Computed values

With r2SCAN, we obtain for Al2 Si1 Ti1(111) surface in I4/mmm a work function of 4.2 eV. Calculations on the (0001) surface of Zr4N5 in R-3m with r2SCAN yield a work function of 5.3 eV. Calculations on O13 Ti7(010) surface in C2/m with r2SCAN yield a work function of 3.8 eV. Calculations on As1 Cu1 Rh1(201) surface in Pnma with r2SCAN yield a work function of 4.7 eV. With r2SCAN, we obtain for Al8 Ni7 Sr1(0001) surface in R-3m (no spin) a work function of 2.2 eV. Calculations on N1 Sr3 Te1(100) surface in Cmcm with r2SCAN yield a work function of 2.2 eV. Calculations on the (001) surface of Ba6PtBi2 in Immm with r2SCAN+rVV10 yield a work function of 2.2 eV. With r2SCAN, we obtain for Be1 Bi18 C1 In4 Zr30(10-10) surface in P31m a work function of 4.0 eV. Calculations on the (100) surface of rock-salt NbC in Fm-3m with r2SCAN+rVV10 yield a work function of 3.7 eV. Experiment gives NbC (Fm-3m) a work function of 3.8 eV. With r2SCAN, we obtain for the (0001) surface of Au3Ti6N4 in P-31m a work function of 4.2 eV. Calculations on Ni1 Sc2 Si2(20-1) surface in C2/m with r2SCAN yield a work function of 3.2 eV. With r2SCAN+rVV10, we obtain for Lu3 Pd4(3-2-12) surface in R-3 a work function of 3.8 eV. Calculations on the (0001) surface of Hf4C3O2 in P-3m1 with r2SCAN yield a work function of 5.2 eV. Calculations on the (112) surface of ScPdSi in Pnma with r2SCAN yield a work function of 4.0 eV. With r2SCAN, we obtain for Au1 Fe1(001) surface in P4/nmm a work function of 4.8 eV. Calculations on the (001) surface of Pd3Pb2Te2 in Pmmn with r2SCAN+rVV10 yield a work function of 4.4 eV.